Relaxed structures from a DFT study of B substituting for Si at the coincidence interface of Si-terminated CoSi2(111) with bcc Ta(110)

They can include metastable forms and reference structures, such as a clean host or a free molecule. Learned potentials proposed many of the starting structures, and made any amorphous part.

A slab (BCo40Si79Ta64), relaxed in r2SCAN with the first 46 atoms held:
184
Lattice="-7.5171 6.51 0 -11.2757 -6.51 0 0 0 32.52" pbc="T T F"
Ta -9.664 -2.753 13.342
Ta -4.026 0.502 13.342
Ta -9.884 -5.532 13.446
Ta -7.089 -3.872 13.446
Ta -4.246 -2.277 13.446
Ta -1.451 -0.617 13.446
Ta -12.078 1.443 13.362
Ta -6.44 4.698 13.362
Ta -12.563 -4.245 13.474
Ta -12.2 -1.425 13.501
Ta -6.924 -0.99 13.474
Ta -14.822 -0.315 13.495
Ta -9.559 0.113 13.534
Ta -6.562 1.83 13.501
Ta -9.183 2.94 13.495
Ta -3.922 3.368 13.534
Si -11.538 -5.493 15.456
Si -13.61 -2.161 15.462
Si -5.9 -2.238 15.456
Si -7.972 1.094 15.462
Si -15.421 1.192 15.481
Si -9.783 4.447 15.481
Si -9.727 -1.806 15.61
Si -11.273 0.977 15.641
Si -4.089 1.449 15.61
Si -5.635 4.232 15.641
Co -11.519 -3.186 15.871
Co -13.409 0.112 15.93
Co -5.881 0.069 15.871
Co -7.771 3.367 15.93
Co -7.893 -3.146 15.977
Co -2.255 0.109 15.977
Co -17.198 -0.037 16.06
Co -11.56 3.218 16.06
Co -9.548 0.086 16.647
Co -3.91 3.341 16.647
Si -13.279 -4.304 16.847
Si -7.641 -1.049 16.847
Si -9.732 -4.263 16.88
Si -4.094 -1.008 16.88
Si -13.495 2.228 16.899
Si -7.856 5.483 16.899
Si -11.634 -1.023 17.003
Si -15.302 -0.924 17.036
Si -5.996 2.232 17.003
Si -9.663 2.331 17.036
Ta -11.328 -6.34 6.5
Ta -8.504 -4.713 6.5
Ta -11.089 -3.484 6.502
Ta -5.691 -3.085 6.501
Ta -13.675 -2.27 6.511
Ta -8.273 -1.862 6.5
Ta -2.866 -1.458 6.501
Ta -16.259 -1.053 6.504
Ta -10.856 -0.642 6.51
Ta -5.451 -0.23 6.503
Ta -13.435 0.574 6.503
Ta -8.036 0.985 6.511
Ta -2.635 1.393 6.5
Ta -10.621 2.202 6.504
Ta -5.218 2.614 6.51
Ta -7.797 3.829 6.503
Ta -9.916 -5.527 8.751
Ta -12.503 -4.304 8.758
Ta -7.096 -3.9 8.753
Ta -15.085 -3.084 8.772
Ta -9.684 -2.674 8.755
Ta -4.278 -2.272 8.752
Ta -12.268 -1.458 8.771
Ta -6.865 -1.049 8.758
Ta -1.458 -0.644 8.753
Ta -14.851 -0.241 8.763
Ta -9.447 0.171 8.773
Ta -4.046 0.581 8.755
Ta -12.029 1.386 8.759
Ta -6.63 1.796 8.771
Ta -9.213 3.014 8.764
Ta -6.391 4.641 8.759
Ta -11.319 -6.339 11.081
Ta -8.505 -4.711 11.08
Ta -11.115 -3.496 11.08
Ta -5.681 -3.085 11.082
Ta -13.685 -2.274 11.135
Ta -8.262 -1.864 11.09
Ta -2.867 -1.455 11.08
Ta -16.25 -1.046 11.1
Ta -10.862 -0.646 11.107
Ta -5.476 -0.241 11.081
Ta -13.452 0.56 11.087
Ta -8.047 0.981 11.136
Ta -2.625 1.391 11.09
Ta -10.612 2.209 11.1
Ta -5.225 2.609 11.105
Ta -7.814 3.815 11.088
Si -11.64 -3.126 18.391
Si -7.896 -3.137 18.381
Si -17.293 0.127 18.433
Si -13.53 0.135 18.435
Si -6.004 0.126 18.395
Si -2.273 0.125 18.378
Si -11.648 3.367 18.422
Si -7.895 3.398 18.437
Si -9.891 0.185 18.769
Si -4.268 3.423 18.772
Co -13.576 -4.176 19.075
Co -4.159 -0.958 19.14
Co -7.937 -0.924 19.091
Co -9.794 -4.191 19.167
Co -13.548 2.3 19.182
Co -7.925 5.573 19.16
Co -11.728 -0.987 19.26
Co -15.424 -0.891 19.288
Co -6.11 2.26 19.281
Co -9.784 2.366 19.296
Si -11.693 -5.277 19.935
Si -6.041 -2.035 19.932
Si -9.794 -2.058 19.995
Si -13.575 -2.05 20.036
Si -11.712 1.244 20.041
Si -4.156 1.188 19.975
Si -15.438 1.268 19.989
Si -9.796 4.532 19.985
Si -6.085 4.508 20.025
Si -7.934 1.209 20.071
Si -7.9 -0.972 21.442
Si -13.575 -4.206 21.469
Si -9.795 -4.153 21.515
Si -11.706 -0.964 21.537
Si -4.162 -0.944 21.479
Si -13.533 2.283 21.528
Si -7.932 5.58 21.506
Si -15.469 -0.949 21.583
Si -9.809 2.321 21.56
Si -6.121 2.258 21.583
Co -11.681 -5.257 22.226
Co -6.042 -2.04 22.225
Co -13.58 -2.049 22.304
Co -9.786 -1.888 22.334
Co -15.442 1.244 22.277
Co -4.178 1.222 22.259
Co -6.077 4.448 22.3
Co -9.809 4.495 22.279
B -9.849 0.143 22.39
Co -8.073 1.102 22.392
Co -11.589 1.153 22.366
Si -11.688 -3.116 23.047
Si -7.915 -3.113 23.043
Si -17.338 0.142 23.045
Si -6.035 0.121 23.05
Si -2.287 0.162 23.042
Si -11.693 3.408 23.044
Si -13.587 0.128 23.062
Si -7.948 3.385 23.07
Si -4.185 3.381 23.087
Co -9.818 0.137 24.375
Si -11.69 -5.284 24.549
Si -6.035 -2.034 24.548
Si -9.822 -2.129 24.595
Si -13.588 -2.044 24.588
Si -15.452 1.216 24.582
Si -4.167 1.221 24.57
Si -11.782 1.273 24.623
Si -7.855 1.27 24.635
Si -9.806 4.505 24.578
Si -6.058 4.473 24.595
Co -11.679 -3.125 25.349
Co -7.954 -3.112 25.342
Co -17.332 0.133 25.334
Co -2.283 0.145 25.332
Co -11.702 3.393 25.345
Co -13.572 0.149 25.362
Co -6.054 0.146 25.35
Co -7.928 3.38 25.371
Co -4.167 3.393 25.383
Si -11.666 -0.937 25.789
Si -7.956 -0.935 25.789
Si -9.817 2.288 25.805
Si -13.572 -4.222 26.028
Si -9.817 -4.244 26.01
Si -15.466 -0.948 26.018
Si -4.159 -0.926 26.002
Si -13.606 2.326 26.007
Si -6.015 2.319 26.036
Si -7.928 5.575 26.005

A slab (BCo40Si79Ta64), relaxed in r2SCAN with the first 46 atoms held:
184
Lattice="-7.5171 6.51 0 -11.2757 -6.51 0 0 0 32.52" pbc="T T F"
Ta -9.664 -2.753 13.342
Ta -4.026 0.502 13.342
Ta -9.884 -5.532 13.446
Ta -7.089 -3.872 13.446
Ta -4.246 -2.277 13.446
Ta -1.451 -0.617 13.446
Ta -12.078 1.443 13.362
Ta -6.44 4.698 13.362
Ta -12.563 -4.245 13.474
Ta -12.2 -1.425 13.501
Ta -6.924 -0.99 13.474
Ta -14.822 -0.315 13.495
Ta -9.559 0.113 13.534
Ta -6.562 1.83 13.501
Ta -9.183 2.94 13.495
Ta -3.922 3.368 13.534
Si -11.538 -5.493 15.456
Si -13.61 -2.161 15.462
Si -5.9 -2.238 15.456
Si -7.972 1.094 15.462
Si -15.421 1.192 15.481
Si -9.783 4.447 15.481
Si -9.727 -1.806 15.61
Si -11.273 0.977 15.641
Si -4.089 1.449 15.61
Si -5.635 4.232 15.641
Co -11.519 -3.186 15.871
Co -13.409 0.112 15.93
Co -5.881 0.069 15.871
Co -7.771 3.367 15.93
Co -7.893 -3.146 15.977
Co -2.255 0.109 15.977
Co -17.198 -0.037 16.06
Co -11.56 3.218 16.06
Co -9.548 0.086 16.647
Co -3.91 3.341 16.647
Si -13.279 -4.304 16.847
Si -7.641 -1.049 16.847
Si -9.732 -4.263 16.88
Si -4.094 -1.008 16.88
Si -13.495 2.228 16.899
Si -7.856 5.483 16.899
Si -11.634 -1.023 17.003
Si -15.302 -0.924 17.036
Si -5.996 2.232 17.003
Si -9.663 2.331 17.036
Ta -11.329 -6.34 6.5
Ta -8.505 -4.713 6.5
Ta -11.089 -3.485 6.502
Ta -5.691 -3.085 6.5
Ta -13.674 -2.271 6.51
Ta -8.273 -1.862 6.5
Ta -2.866 -1.458 6.5
Ta -16.259 -1.053 6.503
Ta -10.856 -0.642 6.509
Ta -5.451 -0.23 6.502
Ta -13.435 0.574 6.503
Ta -8.037 0.984 6.51
Ta -2.636 1.393 6.5
Ta -10.622 2.201 6.503
Ta -5.218 2.613 6.509
Ta -7.797 3.829 6.503
Ta -9.917 -5.527 8.751
Ta -12.504 -4.304 8.758
Ta -7.097 -3.9 8.752
Ta -15.085 -3.084 8.772
Ta -9.685 -2.674 8.755
Ta -4.279 -2.272 8.751
Ta -12.268 -1.458 8.771
Ta -6.866 -1.049 8.758
Ta -1.459 -0.645 8.752
Ta -14.852 -0.242 8.762
Ta -9.447 0.171 8.772
Ta -4.047 0.58 8.755
Ta -12.029 1.386 8.759
Ta -6.63 1.796 8.77
Ta -9.214 3.013 8.763
Ta -6.391 4.64 8.759
Ta -11.319 -6.34 11.081
Ta -8.505 -4.71 11.079
Ta -11.115 -3.496 11.081
Ta -5.681 -3.085 11.082
Ta -13.685 -2.274 11.135
Ta -8.262 -1.864 11.09
Ta -2.867 -1.455 11.079
Ta -16.25 -1.046 11.1
Ta -10.863 -0.647 11.106
Ta -5.477 -0.241 11.081
Ta -13.452 0.56 11.087
Ta -8.047 0.981 11.135
Ta -2.625 1.391 11.09
Ta -10.612 2.209 11.1
Ta -5.224 2.608 11.105
Ta -7.814 3.815 11.088
Si -11.63 -3.122 18.377
Si -7.908 -3.131 18.373
Si -17.295 0.108 18.421
Si -6.006 0.117 18.39
Si -2.277 0.121 18.371
Si -11.627 3.35 18.438
Si -7.885 3.388 18.435
Si -13.536 0.167 18.454
Si -9.884 0.18 18.775
Si -4.257 3.436 18.766
Co -13.559 -4.158 19.052
Co -9.793 -4.22 19.135
Co -7.94 -0.935 19.099
Co -11.729 -0.973 19.25
Co -4.165 -0.975 19.154
Co -13.56 2.354 19.211
Co -7.934 5.562 19.155
Co -15.426 -0.885 19.291
Co -6.096 2.257 19.265
Co -9.742 2.338 19.356
Si -11.684 -5.289 19.922
Si -4.117 1.192 19.905
Si -9.827 -2.088 19.962
Si -13.567 -2.028 20.03
Si -6.052 -1.996 20.012
Si -15.438 1.272 19.992
Si -11.727 1.251 20.034
Si -9.803 4.527 19.969
Si -6.083 4.5 20.01
Si -7.887 1.177 20.125
Si -13.495 -4.172 21.418
Si -8.041 -1.038 21.406
Si -9.82 -4.223 21.476
Si -4.18 -0.93 21.504
Si -7.946 5.529 21.496
Si -15.472 -0.95 21.584
Si -11.727 -0.937 21.555
Si -9.712 2.182 21.648
Si -6.017 2.215 21.562
Si -13.592 2.402 21.566
Co -4.038 1.246 22.143
Co -11.683 -5.315 22.217
Co -9.854 -2.059 22.255
Co -13.576 -2.04 22.3
Co -15.451 1.246 22.282
Co -11.705 1.259 22.309
Co -9.818 4.389 22.259
Co -6.089 4.412 22.28
Co -6.15 -1.722 22.427
Co -7.689 0.924 22.494
B -5.678 0.33 22.747
Si -17.346 0.101 23.039
Si -2.266 0.086 22.993
Si -4.167 3.371 23.026
Si -11.721 -3.16 23.067
Si -7.989 -3.127 23.083
Si -13.594 0.13 23.072
Si -9.869 0.082 23.111
Si -7.93 3.307 23.068
Si -11.752 3.427 23.063
Si -4.239 1.16 24.392
Si -11.749 -5.356 24.538
Si -13.645 -2.1 24.588
Si -9.913 -2.108 24.578
Co -6.222 0.033 24.645
Si -15.524 1.156 24.589
Si -11.778 1.173 24.617
Si -9.88 4.405 24.573
Si -6.131 4.413 24.575
Si -6.174 -2.201 24.667
Si -8.137 1.183 24.712
Co -17.398 0.056 25.329
Co -2.4 0.085 25.267
Co -4.263 3.274 25.312
Co -11.797 3.351 25.35
Co -11.771 -3.202 25.362
Co -8.037 -3.207 25.381
Co -13.654 0.066 25.358
Co -9.938 0.063 25.406
Co -8.027 3.32 25.353
Si -4.321 -0.935 25.772
Si -6.112 2.145 25.794
Si -8.035 -1.027 25.901
Si -13.645 -4.279 25.974
Si -9.921 -4.302 26.027
Si -15.519 -1.049 25.985
Si -11.806 -1.047 26.04
Si -13.66 2.209 26.046
Si -8.024 5.53 25.973
Si -9.938 2.257 26.057

A slab (BCo40Si79Ta64), relaxed in r2SCAN with the first 46 atoms held:
184
Lattice="-7.5171 6.51 0 -11.2757 -6.51 0 0 0 32.52" pbc="T T F"
Ta -9.664 -2.753 13.342
Ta -4.026 0.502 13.342
Ta -9.884 -5.532 13.446
Ta -7.089 -3.872 13.446
Ta -4.246 -2.277 13.446
Ta -1.451 -0.617 13.446
Ta -12.078 1.443 13.362
Ta -6.44 4.698 13.362
Ta -12.563 -4.245 13.474
Ta -12.2 -1.425 13.501
Ta -6.924 -0.99 13.474
Ta -14.822 -0.315 13.495
Ta -9.559 0.113 13.534
Ta -6.562 1.83 13.501
Ta -9.183 2.94 13.495
Ta -3.922 3.368 13.534
Si -11.538 -5.493 15.456
Si -13.61 -2.161 15.462
Si -5.9 -2.238 15.456
Si -7.972 1.094 15.462
Si -15.421 1.192 15.481
Si -9.783 4.447 15.481
Si -9.727 -1.806 15.61
Si -11.273 0.977 15.641
Si -4.089 1.449 15.61
Si -5.635 4.232 15.641
Co -11.519 -3.186 15.871
Co -13.409 0.112 15.93
Co -5.881 0.069 15.871
Co -7.771 3.367 15.93
Co -7.893 -3.146 15.977
Co -2.255 0.109 15.977
Co -17.198 -0.037 16.06
Co -11.56 3.218 16.06
Co -9.548 0.086 16.647
Co -3.91 3.341 16.647
Si -13.279 -4.304 16.847
Si -7.641 -1.049 16.847
Si -9.732 -4.263 16.88
Si -4.094 -1.008 16.88
Si -13.495 2.228 16.899
Si -7.856 5.483 16.899
Si -11.634 -1.023 17.003
Si -15.302 -0.924 17.036
Si -5.996 2.232 17.003
Si -9.663 2.331 17.036
Ta -11.329 -6.341 6.5
Ta -8.504 -4.713 6.5
Ta -11.089 -3.485 6.502
Ta -5.691 -3.086 6.5
Ta -13.674 -2.271 6.511
Ta -8.273 -1.863 6.499
Ta -2.866 -1.458 6.5
Ta -16.259 -1.054 6.504
Ta -10.856 -0.642 6.51
Ta -5.451 -0.23 6.502
Ta -13.435 0.574 6.503
Ta -8.036 0.984 6.51
Ta -2.636 1.392 6.5
Ta -10.621 2.201 6.504
Ta -5.218 2.613 6.509
Ta -7.797 3.828 6.503
Ta -9.916 -5.527 8.751
Ta -12.503 -4.305 8.758
Ta -7.096 -3.9 8.752
Ta -15.084 -3.084 8.772
Ta -9.685 -2.675 8.755
Ta -4.278 -2.272 8.751
Ta -12.268 -1.459 8.771
Ta -6.865 -1.049 8.758
Ta -1.458 -0.645 8.753
Ta -14.851 -0.242 8.763
Ta -9.447 0.17 8.772
Ta -4.046 0.58 8.755
Ta -12.029 1.385 8.759
Ta -6.63 1.796 8.77
Ta -9.213 3.013 8.763
Ta -6.391 4.64 8.759
Ta -11.318 -6.34 11.081
Ta -8.505 -4.711 11.079
Ta -11.115 -3.497 11.081
Ta -5.68 -3.085 11.081
Ta -13.685 -2.274 11.136
Ta -8.262 -1.865 11.089
Ta -2.867 -1.456 11.08
Ta -16.25 -1.047 11.1
Ta -10.863 -0.647 11.105
Ta -5.476 -0.242 11.08
Ta -13.452 0.56 11.088
Ta -8.047 0.98 11.135
Ta -2.625 1.391 11.09
Ta -10.611 2.209 11.1
Ta -5.225 2.608 11.105
Ta -7.814 3.814 11.088
Si -11.642 -3.102 18.414
Si -7.915 -3.132 18.37
Si -17.31 0.103 18.44
Si -5.992 0.134 18.386
Si -2.268 0.12 18.379
Si -13.532 0.156 18.436
Si -11.643 3.37 18.416
Si -7.885 3.393 18.435
Si -9.905 0.216 18.766
Si -4.225 3.444 18.775
Co -7.968 -0.901 19.037
Co -13.551 -4.178 19.092
Co -9.801 -4.212 19.141
Co -4.149 -0.961 19.152
Co -13.558 2.321 19.169
Co -7.955 5.544 19.215
Co -15.415 -0.882 19.297
Co -11.732 -0.929 19.302
Co -6.066 2.276 19.251
Co -9.773 2.378 19.294
Si -11.681 -5.288 19.948
Si -6.09 -1.997 19.862
Si -9.804 -2.065 19.954
Si -13.555 -2.041 20.043
Si -7.899 1.222 20.017
Si -4.132 1.189 19.975
Si -15.439 1.278 19.977
Si -6.069 4.504 20.03
Si -11.712 1.3 20.087
Si -9.827 4.503 20.076
Si -7.99 -0.917 21.404
Si -13.518 -4.189 21.485
Si -9.801 -4.209 21.493
Si -4.189 -0.984 21.493
Si -9.691 2.28 21.525
Si -13.543 2.385 21.51
Si -15.435 -0.955 21.591
Si -11.68 -0.822 21.607
Si -6.006 2.285 21.552
Si -7.989 5.479 21.57
Co -6.149 -1.946 22.112
Co -11.679 -5.344 22.243
Co -9.835 -2.006 22.238
Co -13.516 -2.007 22.311
Co -15.401 1.24 22.263
Co -7.892 1.199 22.301
Co -4.094 1.202 22.253
Co -6.053 4.454 22.305
Co -11.615 1.542 22.461
Co -10.027 4.291 22.481
B -12.038 3.618 22.726
Si -7.947 -3.088 22.978
Si -6 0.156 23.027
Si -11.656 -3.157 23.052
Si -17.289 0.131 23.053
Si -9.765 0.129 23.094
Si -2.263 0.096 23.065
Si -13.526 0.171 23.067
Si -7.892 3.359 23.105
Si -4.125 3.375 23.067
Si -5.965 -2.071 24.373
Si -11.613 -5.331 24.563
Si -13.493 -2.075 24.605
Si -9.735 -2.082 24.552
Si -15.368 1.176 24.566
Si -7.818 1.159 24.599
Si -4.065 1.19 24.56
Co -11.513 3.299 24.623
Si -5.964 4.437 24.606
Si -11.57 1.063 24.691
Si -9.599 4.46 24.704
Co -11.6 -3.176 25.34
Co -7.801 -3.146 25.256
Co -5.929 0.04 25.306
Co -17.23 0.114 25.342
Co -13.472 0.098 25.355
Co -9.705 0.054 25.4
Co -2.186 0.08 25.355
Co -7.807 3.335 25.405
Co -4.091 3.341 25.361
Si -4.092 -1.093 25.786
Si -13.411 2.332 25.763
Si -9.702 2.24 25.899
Si -13.48 -4.24 26.02
Si -9.7 -4.219 25.968
Si -15.364 -1.001 26.014
Si -11.603 -1.043 26.042
Si -7.803 -1.021 25.975
Si -5.936 2.212 26.01
Si -7.793 5.535 26.053
